Simulation summary

## the gas-phase reaction Mo(MeCp)(CO)(NO) + C6H5OH → MoH(OC6H5)(MeCp)(CO)(NO), second reactant: a molecular model of a phenolic hydroxyl; surface modeled: an oxidised carbon mask, or a resist
transition-state theory with Eckart tunneling on ωB97M-V//ωB97X-D3(BJ) results
remark: not checked against measurements; overstated, as the saddle lies below the reactants
base-10 logarithm of the limiting high-pressure rate constant k∞ in cm³ molecule⁻¹ s⁻¹ at 100 °C: -14.8
base-10 logarithm of the limiting high-pressure rate constant k∞ in cm³ molecule⁻¹ s⁻¹ at 200 °C: -15.1
base-10 logarithm of the limiting high-pressure rate constant k∞ in cm³ molecule⁻¹ s⁻¹ at 300 °C: -15.3
base-10 logarithm of the limiting high-pressure rate constant k∞ in cm³ molecule⁻¹ s⁻¹ at 400 °C: -15.4

## gas-phase proton-transfer reaction GeCl2(NH2)2 + NH3 → GeCl(NH2)3 + HCl
transition-state theory with Eckart tunneling on PW6B95-D3(BJ)//ωB97X-D3(BJ) results
remark: the same calculation in ωB97M-V missed its lab check on rates
base-10 logarithm of the limiting high-pressure rate constant k∞ in cm³ molecule⁻¹ s⁻¹ at 100 °C: -18.2
base-10 logarithm of the limiting high-pressure rate constant k∞ in cm³ molecule⁻¹ s⁻¹ at 200 °C: -17.3
base-10 logarithm of the limiting high-pressure rate constant k∞ in cm³ molecule⁻¹ s⁻¹ at 300 °C: -16.7
base-10 logarithm of the limiting high-pressure rate constant k∞ in cm³ molecule⁻¹ s⁻¹ at 400 °C: -16.2

## the gas-phase ligand exchange Ir(Me-amd)(CO)2 + AlH3 → IrH(CO)2 + AlH2(Me-amd), Me-amd: N,N'-dimethylacetamidinate
transition-state theory with Eckart tunneling on r2SCAN-D4//ωB97X-D3(BJ) results
remark: not checked against measurements; in ωB97M-V at 300 °C it's limited by collisions, so only an upper bound; one step's saddle wasn't found in DFT; part of the path wasn't followed, so the barrier may be higher; overstated, as the saddle lies below the reactants; the pair may be trapped as a complex
base-10 logarithm of the limiting high-pressure rate constant k∞ in cm³ molecule⁻¹ s⁻¹ at 100 °C: -9.4
base-10 logarithm of the limiting high-pressure rate constant k∞ in cm³ molecule⁻¹ s⁻¹ at 200 °C: -9.3
base-10 logarithm of the limiting high-pressure rate constant k∞ in cm³ molecule⁻¹ s⁻¹ at 300 °C: -9.3
base-10 logarithm of the limiting high-pressure rate constant k∞ in cm³ molecule⁻¹ s⁻¹ at 400 °C: -9.2

## BCl3 + GeH3 → BCl2 + GeH3Cl (abstraction, gas phase)
transition-state theory with Eckart tunneling on PBE0-D3(BJ)//ωB97X-D3(BJ) results
base-10 logarithm of the limiting high-pressure rate constant k∞ in cm³ molecule⁻¹ s⁻¹ at 100 °C: -24.5
base-10 logarithm of the limiting high-pressure rate constant k∞ in cm³ molecule⁻¹ s⁻¹ at 200 °C: -22.1
base-10 logarithm of the limiting high-pressure rate constant k∞ in cm³ molecule⁻¹ s⁻¹ at 300 °C: -20.5
base-10 logarithm of the limiting high-pressure rate constant k∞ in cm³ molecule⁻¹ s⁻¹ at 400 °C: -19.4

## gas-phase proton-transfer reaction SiH(CH3)3 + H2 → SiH2(CH3)2 + CH4
transition-state theory with Eckart tunneling on r2SCAN-D4//ωB97X-D3(BJ) results
remark: the same calculation in ωB97M-V missed its lab check on rates
base-10 logarithm of the limiting high-pressure rate constant k∞ in cm³ molecule⁻¹ s⁻¹ at 100 °C: -50.0
base-10 logarithm of the limiting high-pressure rate constant k∞ in cm³ molecule⁻¹ s⁻¹ at 200 °C: -42.2
base-10 logarithm of the limiting high-pressure rate constant k∞ in cm³ molecule⁻¹ s⁻¹ at 300 °C: -37.0
base-10 logarithm of the limiting high-pressure rate constant k∞ in cm³ molecule⁻¹ s⁻¹ at 400 °C: -33.3

## gas-phase proton-transfer reaction Ta(CH3)3Cl2 + CH3SH → Ta(CH3S)(CH3)2Cl2 + CH4
transition-state theory with Eckart tunneling on r2SCAN-D4//ωB97X-D3(BJ) results
remark: the same calculation in ωB97M-V missed its lab check on rates
base-10 logarithm of the limiting high-pressure rate constant k∞ in cm³ molecule⁻¹ s⁻¹ at 100 °C: -22.3
base-10 logarithm of the limiting high-pressure rate constant k∞ in cm³ molecule⁻¹ s⁻¹ at 200 °C: -20.9
base-10 logarithm of the limiting high-pressure rate constant k∞ in cm³ molecule⁻¹ s⁻¹ at 300 °C: -19.8
base-10 logarithm of the limiting high-pressure rate constant k∞ in cm³ molecule⁻¹ s⁻¹ at 400 °C: -19.1

## gas-phase abstraction Si(CH3)3(N(CH3)2) + O → Si(CH3)3(N(CH2)(CH3)) + OH
transition-state theory with Eckart tunneling on r2SCAN-D4//ωB97X-D3(BJ) results
remark: overstated, as the saddle lies below the reactants
base-10 logarithm of the limiting high-pressure rate constant k∞ in cm³ molecule⁻¹ s⁻¹ at 100 °C: -9.2
base-10 logarithm of the limiting high-pressure rate constant k∞ in cm³ molecule⁻¹ s⁻¹ at 200 °C: -9.2
base-10 logarithm of the limiting high-pressure rate constant k∞ in cm³ molecule⁻¹ s⁻¹ at 300 °C: -9.2
base-10 logarithm of the limiting high-pressure rate constant k∞ in cm³ molecule⁻¹ s⁻¹ at 400 °C: -9.3

## gas-phase insertion Pt(MeCp)(CH3)3 + GeH2 → Pt(GeH2CH3)(MeCp)(CH3)2
transition-state theory with Eckart tunneling on ωB97M-V//ωB97X-D3(BJ) results
remark: this method missed its lab check on rates; part of the path wasn't followed, so the barrier may be higher; overstated, as the saddle lies below the reactants; may be far slower at low pressure
base-10 logarithm of the limiting high-pressure rate constant k∞ in cm³ molecule⁻¹ s⁻¹ at 100 °C: -14.6
base-10 logarithm of the limiting high-pressure rate constant k∞ in cm³ molecule⁻¹ s⁻¹ at 200 °C: -14.5
base-10 logarithm of the limiting high-pressure rate constant k∞ in cm³ molecule⁻¹ s⁻¹ at 300 °C: -14.4
base-10 logarithm of the limiting high-pressure rate constant k∞ in cm³ molecule⁻¹ s⁻¹ at 400 °C: -14.3

## the gas-phase protolysis Nb((CH3)3CN)(N(CH3)2)3 + (CH3)3CNH2 → Nb((CH3)3CNH)((CH3)3CN)(N(CH3)2)2 + HN(CH3)2
transition-state theory with Eckart tunneling on PBE0-D3(BJ)//ωB97X-D3(BJ) results
remark: the same calculation in ωB97M-V missed its lab check on rates
base-10 logarithm of the limiting high-pressure rate constant k∞ in cm³ molecule⁻¹ s⁻¹ at 100 °C: -18.0
base-10 logarithm of the limiting high-pressure rate constant k∞ in cm³ molecule⁻¹ s⁻¹ at 200 °C: -17.7
base-10 logarithm of the limiting high-pressure rate constant k∞ in cm³ molecule⁻¹ s⁻¹ at 300 °C: -17.5
base-10 logarithm of the limiting high-pressure rate constant k∞ in cm³ molecule⁻¹ s⁻¹ at 400 °C: -17.3

## the gas-phase protolysis Al(CH3)(OH)2 + H2O → Al(OH)3 + CH4
transition-state theory with Eckart tunneling on CCSD(T)//ωB97X-D3(BJ) results
remark: the same calculation in ωB97M-V missed its lab check on rates
base-10 logarithm of the limiting high-pressure rate constant k∞ in cm³ molecule⁻¹ s⁻¹ at 100 °C: -14.1
base-10 logarithm of the limiting high-pressure rate constant k∞ in cm³ molecule⁻¹ s⁻¹ at 200 °C: -14.0
base-10 logarithm of the limiting high-pressure rate constant k∞ in cm³ molecule⁻¹ s⁻¹ at 300 °C: -13.9
base-10 logarithm of the limiting high-pressure rate constant k∞ in cm³ molecule⁻¹ s⁻¹ at 400 °C: -13.7

## SiCl(CH3)3 + CH3 → SiCl(CH2)(CH3)2 + CH4 (abstraction, gas phase)
transition-state theory with Eckart tunneling on PW6B95-D3(BJ)//ωB97X-D3(BJ) results
base-10 logarithm of the limiting high-pressure rate constant k∞ in cm³ molecule⁻¹ s⁻¹ at 100 °C: -17.6
base-10 logarithm of the limiting high-pressure rate constant k∞ in cm³ molecule⁻¹ s⁻¹ at 200 °C: -16.7
base-10 logarithm of the limiting high-pressure rate constant k∞ in cm³ molecule⁻¹ s⁻¹ at 300 °C: -16.1
base-10 logarithm of the limiting high-pressure rate constant k∞ in cm³ molecule⁻¹ s⁻¹ at 400 °C: -15.6

## the gas-phase oxidative addition Ir(hfac)(CO)2 + N2H4 → Ir(hfac)(NH2)2(CO)2, hfac: hexafluoroacetylacetonate
transition-state theory with Eckart tunneling on PBE0-D3(BJ)//ωB97X-D3(BJ) results
remark: the same calculation in ωB97M-V missed its lab check on rates; spin-contaminated; may be far slower at low pressure
base-10 logarithm of the limiting high-pressure rate constant k∞ in cm³ molecule⁻¹ s⁻¹ at 100 °C: -39.0
base-10 logarithm of the limiting high-pressure rate constant k∞ in cm³ molecule⁻¹ s⁻¹ at 200 °C: -33.8
base-10 logarithm of the limiting high-pressure rate constant k∞ in cm³ molecule⁻¹ s⁻¹ at 300 °C: -30.4
base-10 logarithm of the limiting high-pressure rate constant k∞ in cm³ molecule⁻¹ s⁻¹ at 400 °C: -28.0

## gas-phase oxidative addition RhCp(CO) + H2S → RhHCp(SH)(CO)
transition-state theory with Eckart tunneling on ωB97M-V//ωB97X-D3(BJ) results
remark: this method missed its lab check on rates; in ωB97M-V at 300 °C it's limited by collisions, so only an upper bound; overstated, as the saddle lies below the reactants; may be far slower at low pressure
base-10 logarithm of the limiting high-pressure rate constant k∞ in cm³ molecule⁻¹ s⁻¹ at 100 °C: -9.4
base-10 logarithm of the limiting high-pressure rate constant k∞ in cm³ molecule⁻¹ s⁻¹ at 200 °C: -9.3
base-10 logarithm of the limiting high-pressure rate constant k∞ in cm³ molecule⁻¹ s⁻¹ at 300 °C: -9.3
base-10 logarithm of the limiting high-pressure rate constant k∞ in cm³ molecule⁻¹ s⁻¹ at 400 °C: -9.3

## the gas-phase abstraction Ru(EtCp)2 + F → Ru(cyclo[C(CHCH3)CHCHCHCH])(EtCp) + HF
transition-state theory with Eckart tunneling on PW6B95-D3(BJ)//ωB97X-D3(BJ) results
remark: not checked against measurements; in ωB97M-V at 300 °C it's limited by collisions, so only an upper bound; overstated, as the saddle lies below the reactants; another path may be far faster
base-10 logarithm of the limiting high-pressure rate constant k∞ in cm³ molecule⁻¹ s⁻¹ at 100 °C: -9.3
base-10 logarithm of the limiting high-pressure rate constant k∞ in cm³ molecule⁻¹ s⁻¹ at 200 °C: -9.2
base-10 logarithm of the limiting high-pressure rate constant k∞ in cm³ molecule⁻¹ s⁻¹ at 300 °C: -9.2
base-10 logarithm of the limiting high-pressure rate constant k∞ in cm³ molecule⁻¹ s⁻¹ at 400 °C: -9.2

## gas-phase protolysis Rh(CH2CHCHCH2)Cp + HCl → Rh(CH2CHCHCH2)Cl + CpH
transition-state theory with Eckart tunneling on PW6B95-D3(BJ)//ωB97X-D3(BJ) results
remark: the same calculation in ωB97M-V missed its lab check on rates; part of the path wasn't followed, so the barrier may be higher
base-10 logarithm of the limiting high-pressure rate constant k∞ in cm³ molecule⁻¹ s⁻¹ at 100 °C: -27.5
base-10 logarithm of the limiting high-pressure rate constant k∞ in cm³ molecule⁻¹ s⁻¹ at 200 °C: -24.5
base-10 logarithm of the limiting high-pressure rate constant k∞ in cm³ molecule⁻¹ s⁻¹ at 300 °C: -22.4
base-10 logarithm of the limiting high-pressure rate constant k∞ in cm³ molecule⁻¹ s⁻¹ at 400 °C: -21.0

## gas-phase ligand exchange PtH(CH3)(cod) + BH3 → PtH2(cod) + BH2CH3, cod: 1,5-cyclooctadiene
transition-state theory with Eckart tunneling on r2SCAN-D4//ωB97X-D3(BJ) results
remark: not checked against measurements; overstated, as the saddle lies below the reactants
base-10 logarithm of the limiting high-pressure rate constant k∞ in cm³ molecule⁻¹ s⁻¹ at 100 °C: -11.0
base-10 logarithm of the limiting high-pressure rate constant k∞ in cm³ molecule⁻¹ s⁻¹ at 200 °C: -11.6
base-10 logarithm of the limiting high-pressure rate constant k∞ in cm³ molecule⁻¹ s⁻¹ at 300 °C: -11.9
base-10 logarithm of the limiting high-pressure rate constant k∞ in cm³ molecule⁻¹ s⁻¹ at 400 °C: -12.2

## protonolysis reaction Ti(CH3)Cl3 + HN(CH3)2 → Ti(N(CH3)2)(CH3)Cl2 + HCl in the gas phase
transition-state theory with Eckart tunneling on r2SCAN-D4//ωB97X-D3(BJ) results
remark: the same calculation in ωB97M-V missed its lab check on rates
base-10 logarithm of the limiting high-pressure rate constant k∞ in cm³ molecule⁻¹ s⁻¹ at 100 °C: -19.6
base-10 logarithm of the limiting high-pressure rate constant k∞ in cm³ molecule⁻¹ s⁻¹ at 200 °C: -18.4
base-10 logarithm of the limiting high-pressure rate constant k∞ in cm³ molecule⁻¹ s⁻¹ at 300 °C: -17.6
base-10 logarithm of the limiting high-pressure rate constant k∞ in cm³ molecule⁻¹ s⁻¹ at 400 °C: -17.1

## In(CH3)3 + BBr3 → In(CH3)2Br + BBr2CH3 (gas-phase ligand exchange)
transition-state theory with Eckart tunneling on PW6B95-D3(BJ)//ωB97X-D3(BJ) results
remark: not checked against measurements
base-10 logarithm of the limiting high-pressure rate constant k∞ in cm³ molecule⁻¹ s⁻¹ at 100 °C: -17.9
base-10 logarithm of the limiting high-pressure rate constant k∞ in cm³ molecule⁻¹ s⁻¹ at 200 °C: -17.4
base-10 logarithm of the limiting high-pressure rate constant k∞ in cm³ molecule⁻¹ s⁻¹ at 300 °C: -17.0
base-10 logarithm of the limiting high-pressure rate constant k∞ in cm³ molecule⁻¹ s⁻¹ at 400 °C: -16.8

## gas-phase abstraction Rh(MeCp)(chd) + Br → Rh(cyclo[CH2CHCHCHCHCH])(MeCp) + HBr, chd: 1,3-cyclohexadiene
transition-state theory with Eckart tunneling on PBE0-D3(BJ)//ωB97X-D3(BJ) results
remark: not checked against measurements; overstated, as the saddle lies below the reactants
base-10 logarithm of the limiting high-pressure rate constant k∞ in cm³ molecule⁻¹ s⁻¹ at 100 °C: -9.6
base-10 logarithm of the limiting high-pressure rate constant k∞ in cm³ molecule⁻¹ s⁻¹ at 200 °C: -9.5
base-10 logarithm of the limiting high-pressure rate constant k∞ in cm³ molecule⁻¹ s⁻¹ at 300 °C: -9.5
base-10 logarithm of the limiting high-pressure rate constant k∞ in cm³ molecule⁻¹ s⁻¹ at 400 °C: -9.7

## gas-phase proton-transfer reaction TaF4I + HI → TaF3I2 + HF
transition-state theory with Eckart tunneling on PW6B95-D3(BJ)//ωB97X-D3(BJ) results
remark: the same calculation in ωB97M-V missed its lab check on rates
base-10 logarithm of the limiting high-pressure rate constant k∞ in cm³ molecule⁻¹ s⁻¹ at 100 °C: -19.2
base-10 logarithm of the limiting high-pressure rate constant k∞ in cm³ molecule⁻¹ s⁻¹ at 200 °C: -18.0
base-10 logarithm of the limiting high-pressure rate constant k∞ in cm³ molecule⁻¹ s⁻¹ at 300 °C: -17.2
base-10 logarithm of the limiting high-pressure rate constant k∞ in cm³ molecule⁻¹ s⁻¹ at 400 °C: -16.6

## BBr3 + TiCl4 → BBr2Cl + TiBrCl3 (gas-phase ligand exchange)
transition-state theory with Eckart tunneling on PBE0-D3(BJ)//ωB97X-D3(BJ) results
remark: not checked against measurements
base-10 logarithm of the limiting high-pressure rate constant k∞ in cm³ molecule⁻¹ s⁻¹ at 100 °C: -18.9
base-10 logarithm of the limiting high-pressure rate constant k∞ in cm³ molecule⁻¹ s⁻¹ at 200 °C: -18.0
base-10 logarithm of the limiting high-pressure rate constant k∞ in cm³ molecule⁻¹ s⁻¹ at 300 °C: -17.4
base-10 logarithm of the limiting high-pressure rate constant k∞ in cm³ molecule⁻¹ s⁻¹ at 400 °C: -17.0

## gas-phase silyl group transfer between Ti(CH3)Cl3 and Si2Cl6 producing Ti(SiCl3)(CH3)Cl2 and SiCl4
transition-state theory with Eckart tunneling on ωB97M-V//ωB97X-D3(BJ) results
remark: not checked against measurements
base-10 logarithm of the limiting high-pressure rate constant k∞ in cm³ molecule⁻¹ s⁻¹ at 100 °C: -45.4
base-10 logarithm of the limiting high-pressure rate constant k∞ in cm³ molecule⁻¹ s⁻¹ at 200 °C: -39.2
base-10 logarithm of the limiting high-pressure rate constant k∞ in cm³ molecule⁻¹ s⁻¹ at 300 °C: -35.1
base-10 logarithm of the limiting high-pressure rate constant k∞ in cm³ molecule⁻¹ s⁻¹ at 400 °C: -32.2

## gas-phase abstraction Ir(EtCp)(CO)2 + O → Ir(cyclo[C(CH2CH2)CHCHCHCH])(CO)2 + OH
transition-state theory with Eckart tunneling on ωB97M-V//ωB97X-D3(BJ) results
remark: not checked against measurements
base-10 logarithm of the limiting high-pressure rate constant k∞ in cm³ molecule⁻¹ s⁻¹ at 100 °C: -10.9
base-10 logarithm of the limiting high-pressure rate constant k∞ in cm³ molecule⁻¹ s⁻¹ at 200 °C: -11.3
base-10 logarithm of the limiting high-pressure rate constant k∞ in cm³ molecule⁻¹ s⁻¹ at 300 °C: -11.5
base-10 logarithm of the limiting high-pressure rate constant k∞ in cm³ molecule⁻¹ s⁻¹ at 400 °C: -11.6

## the gas-phase protolysis Nb(OH)F4 + H2O → Nb(OH)2F3 + HF
transition-state theory with Eckart tunneling on PW6B95-D3(BJ)//ωB97X-D3(BJ) results
remark: the same calculation in ωB97M-V missed its lab check on rates
base-10 logarithm of the limiting high-pressure rate constant k∞ in cm³ molecule⁻¹ s⁻¹ at 100 °C: -15.6
base-10 logarithm of the limiting high-pressure rate constant k∞ in cm³ molecule⁻¹ s⁻¹ at 200 °C: -15.2
base-10 logarithm of the limiting high-pressure rate constant k∞ in cm³ molecule⁻¹ s⁻¹ at 300 °C: -14.9
base-10 logarithm of the limiting high-pressure rate constant k∞ in cm³ molecule⁻¹ s⁻¹ at 400 °C: -14.7